Calculated properties

Within ωB97M-V without VV10//ωB97X-D3(BJ), gaseous NbMe4 (name: tetramethylniobium) (remark: not checked against measurements) is found to have a mean static electronic polarizability of 15.4 Å³.
gaseous TaF5 (name: tantalum pentafluoride) was studied in ωB97M-V without VV10//ωB97X-D3(BJ) (remark: not checked against measurements), where its mean static electronic polarizability equals 5.88 Å³.
gaseous SnMe3(NC4H8) (name: trimethyl(pyrrolidino)tin) was studied in ωB97M-V without VV10//ωB97X-D3(BJ) (remark: not checked against measurements), where its mean static electronic polarizability equals 19.7 Å³.
gaseous Rh(cod) (name: (1,5-cyclooctadiene)rhodium) was studied in ωB97M-V without VV10//ωB97X-D3(BJ) (remark: not checked against measurements), where its mean static electronic polarizability equals 18.3 Å³.
gaseous WF4(NH2) (name: amidotetrafluorotungsten) was studied in ωB97M-V without VV10//ωB97X-D3(BJ) (remark: not checked against measurements), where its mean static electronic polarizability equals 7.56 Å³.
gaseous Cu(acac)(OH2) (name: (acetylacetonato)(aqua)copper) was studied in ωB97M-V without VV10//ωB97X-D3(BJ) (remark: not checked against measurements), where its mean static electronic polarizability equals 15.3 Å³.
gaseous InCl2(AsH3) (name: (arsine)dichloroindium) was studied in ωB97M-V without VV10//ωB97X-D3(BJ) (remark: not checked against measurements), where its mean static electronic polarizability equals 16.0 Å³.
gaseous SiF3(SMe) (name: trifluoro(methanethiolato)silane) was studied in ωB97M-V without VV10//ωB97X-D3(BJ) (remark: not checked against measurements), where its mean static electronic polarizability equals 8.23 Å³.
Within ωB97M-V without VV10//ωB97X-D3(BJ), gaseous Hf(MeCp)2Me(OMe) (name: methoxo(methyl)bis(methylcyclopentadienyl)hafnium) (remark: not checked against measurements) is found to have a mean static electronic polarizability of 28.8 Å³.
gaseous AuMe3 (name: trimethylgold) was studied in ωB97M-V without VV10//ωB97X-D3(BJ) (remark: not checked against measurements), where its mean static electronic polarizability equals 12.4 Å³.
Within ωB97M-V without VV10//ωB97X-D3(BJ), gaseous RuMe3 (name: trimethylruthenium) (remark: not checked against measurements) is found to have a mean static electronic polarizability of 12.8 Å³.
gaseous Al(SiMe3)Cl2 (name: dichloro(trimethylsilyl)aluminium) was studied in ωB97M-V without VV10//ωB97X-D3(BJ) (remark: not checked against measurements), where its mean static electronic polarizability equals 18.1 Å³.
gaseous Te(tBu)2 (name: bis(tert-butyl)tellurium) was studied in ωB97M-V without VV10//ωB97X-D3(BJ) (remark: not checked against measurements), where its mean static electronic polarizability equals 21.6 Å³.
gaseous Ta(NtBu)(OH) (name: (tert-butylimido)(hydroxo)tantalum) was studied in ωB97M-V without VV10//ωB97X-D3(BJ) (remark: not checked against measurements; spin-contaminated), where its mean static electronic polarizability equals 19.6 Å³.
gaseous Zr(SiH3)Cl3 (name: trichloro(silyl)zirconium) was studied in ωB97M-V without VV10//ωB97X-D3(BJ) (remark: not checked against measurements), where its mean static electronic polarizability equals 17.6 Å³.
gaseous SiS (name: silicon monosulfide) was studied in ωB97M-V without VV10//ωB97X-D3(BJ) (remark: not checked against measurements), where its mean static electronic polarizability equals 7.35 Å³.
Within ωB97M-V without VV10//ωB97X-D3(BJ), gaseous HfCp2(NH2)2 (name: diamidobis(cyclopentadienyl)hafnium) (remark: not checked against measurements) is found to have a mean static electronic polarizability of 23.3 Å³.
gaseous As(OH)3 (name: trihydroxyarsine) was studied in ωB97M-V without VV10//ωB97X-D3(BJ) (remark: not checked against measurements), where its mean static electronic polarizability equals 6.50 Å³.
gaseous GaMe3(CO) (name: carbonyltrimethylgallium) was studied in ωB97M-V without VV10//ωB97X-D3(BJ) (remark: not checked against measurements), where its mean static electronic polarizability equals 12.3 Å³.
gaseous MoCp2Cl (name: chlorobis(cyclopentadienyl)molybdenum) was studied in ωB97M-V without VV10//ωB97X-D3(BJ) (remark: not checked against measurements), where its mean static electronic polarizability equals 22.4 Å³.
Within ωB97M-V without VV10//ωB97X-D3(BJ), gaseous SnFI3 (name: fluorotriiodotin) (remark: not checked against measurements) is found to have a mean static electronic polarizability of 21.6 Å³.
gaseous ScCl2(OiPr) (name: dichloro(isopropoxo)scandium) was studied in ωB97M-V without VV10//ωB97X-D3(BJ) (remark: not checked against measurements), where its mean static electronic polarizability equals 15.6 Å³.
Within ωB97M-V without VV10//ωB97X-D3(BJ), gaseous GeH3(tBu) (name: (tert-butyl)germane) (remark: not checked against measurements) is found to have a mean static electronic polarizability of 12.6 Å³.
Within ωB97M-V without VV10//ωB97X-D3(BJ), gaseous PbS (name: lead monosulfide) (remark: not checked against measurements) is found to have a mean static electronic polarizability of 9.87 Å³.
Within ωB97M-V without VV10//ωB97X-D3(BJ), gaseous Ru(C6H6)2 (name: bis(benzene)ruthenium) (remark: not checked against measurements) is found to have a mean static electronic polarizability of 23.7 Å³.
gaseous Ru(allyl)Cl(CO)2 (name: (allyl)dicarbonylchlororuthenium) was studied in ωB97M-V without VV10//ωB97X-D3(BJ) (remark: not checked against measurements), where its mean static electronic polarizability equals 17.4 Å³.
Within ωB97M-V without VV10//ωB97X-D3(BJ), gaseous Si(NSi2H6) (name: (disilylamido)silicon) (remark: not checked against measurements) is found to have a mean static electronic polarizability of 14.3 Å³.
Within ωB97M-V without VV10//ωB97X-D3(BJ), gaseous ZrMeCl2 (name: dichloro(methyl)zirconium) (remark: not checked against measurements) is found to have a mean static electronic polarizability of 13.2 Å³.
Within ωB97M-V without VV10//ωB97X-D3(BJ), gaseous WF5 (name: tungsten pentafluoride) (remark: not checked against measurements) is found to have a mean static electronic polarizability of 6.20 Å³.
gaseous PbMe4 (name: tetramethyllead) was studied in ωB97M-V without VV10//ωB97X-D3(BJ) (remark: not checked against measurements), where its mean static electronic polarizability equals 15.2 Å³.
gaseous RhCp(CO)2 (name: dicarbonyl(cyclopentadienyl)rhodium) was studied in ωB97M-V without VV10//ωB97X-D3(BJ) (remark: not checked against measurements), where its mean static electronic polarizability equals 17.3 Å³.
gaseous TeHF (name: fluorohydridotellurium) was studied in ωB97M-V without VV10//ωB97X-D3(BJ) (remark: not checked against measurements), where its mean static electronic polarizability equals 6.02 Å³.